Simulation summary

Compound & System & Method & Remark & Result \\
\hline
clean Si(001)-2×1 & band of the scissor of AsH2 bonded to Ge (one mode per cell) at the reacting site after the step AsH3(g) → AsH2* + H* (at neighbouring atoms of two dimers in one row (bare Ge and bare Ge)), 2.4 nm² cell & r2SCAN+rVV10 & not checked against measurements; the product may have lower forms & absolute IR intensity A per cell (E-field perpendicular to the surface) 0.2 km/mol \\
Q³ α-cristobalite SiO$_2$(101) surface (4.9 SiOH nm⁻²) & band of the Si-O stretch of O bonded to Hf and Si (mixed with the Hf-O stretch of O bonded to Hf and Si; O-C stretch of CH3 bonded to O; one mode per cell) at the reacting site before the step O-Hf(OMe)3* + H2O → O-Hf(OH)(OMe)2* + MeOH (earlier: Hf(OMe)4 monomer binds at O-H and loses OMe as MeOH), cell covering 1.6 square nanometres & r2SCAN+rVV10 & not checked against measurements & absolute IR intensity A per cell (E-field perpendicular to the surface) 390 km/mol \\
β-Si$_3$N$_4$(0001) with OH and NH coverages of 6.0 and 6.0 nm⁻² & band of the antisymmetric Si-O stretch of O bonded to two Si (one mode per cell) at the reacting site after the step O-H* + SiMe3(NMe2) → O-SiMe3* + HNMe2, cell covering 1.5 square nanometres & GGA-PBEsol & not checked against measurements; the product may have lower forms; rough, from few k-points & infrared band strength per cell, summed over the two in-plane axes 160 km/mol \\
bare Ru(0001) surface & band of the rock of CH3 bonded to three Ru (6 modes per cell) at the reacting site after the step AlMe2* → AlMe* + Me* (earlier: AlMe3 monomer dissociates at its bond to Me), cell covering 1.0 square nanometres & GGA-PBEsol & not checked against measurements; one Me had left the Al atom beforehand, which the equation doesn't show; the product may have lower forms & absolute IR intensity A per cell (E-field perpendicular to the surface) 0.1 km/mol \\
hydroxylated α-Al$_2$O$_3$(0001) (15.3 bridging OH/nm²) & band of the scissor of CH2 bonded to C and Ru (one mode per cell) at the reacting site after the step Ru(dmbd)(CO)3 → Ru(dmbd)(CO)2* + CO (dmbd = 2,3-dimethylbutadiene), cell covering 1.4 square nanometres & GGA-PBEsol & not checked against measurements; the product may have lower forms & absolute IR intensity A per cell (E-field perpendicular to the surface) 6.6 km/mol \\
OH-covered monoclinic HfO$_2$(-111) (2.3 terminal OH nm⁻², 2.3 bridging OH nm⁻²) & band of the bend of OH bonded to two Hf (the 4th highest in wavenumber of 7 such; one mode per cell) at the reacting site before the step O-H* + O-Hf(OH)3* → (O)2Hf(OH)2* + H2O (earlier: HfCl4 binds at O-H and loses Cl as HCl, then H2O replaces the grafted group's Cl with OH, releasing HCl (three times)), cell covering 1.3 square nanometres & r2SCAN+rVV10 & not checked against measurements & absolute IR intensity A per cell (E-field perpendicular to the surface) 69 km/mol \\
OH-terminated amorphous InGaZnO$_4$ (6.9 OH nm⁻²) & band of the rock of CH2 bonded to C and N (mixed with the rock of CH3 bonded to C; the higher in wavenumber of 2 such; one mode per cell) at the reacting site before the step O-SiH2(NEt2)* + H2O → O-SiH2(OH)* + HNEt2 (earlier: SiH2(NEt2)2 binds at O-H and loses NEt2 as HNEt2), cell covering 1.2 square nanometres & GGA-PBEsol & not checked against measurements; one small patch, and a learned potential made the glass; rough, from few k-points & infrared band strength per cell, summed over the two in-plane axes 89 km/mol \\
bare Mo(110) & band of the bend of CH bonded to two C and two Mo (mixed with the C-C stretch of CH bonded to two C and two Mo; C-C stretch of CH bonded to two C and Mo; the 2nd highest in wavenumber of 7 such; one mode per cell) at the reacting site before the step C5H5* → C5H4* + H* (earlier: Cp is adsorbed alone), 1.1 nm² cell & rev-vdW-DF2 & not checked against measurements & absolute IR intensity A per cell (E-field perpendicular to the surface) 0.0 km/mol \\
bare Ir(111) & band of the rock of CH3 bonded to Si (the highest in wavenumber of 3 such; one mode per cell) at the reacting site after the step SiMe3* → SiMe2* + Me* (earlier: SiMe3(NMe2) dissociates at its bond to NMe2), 1.0 nm² cell & r2SCAN+rVV10 & not checked against measurements; the product may have lower forms & absolute IR intensity A per cell (E-field perpendicular to the surface) 26 km/mol \\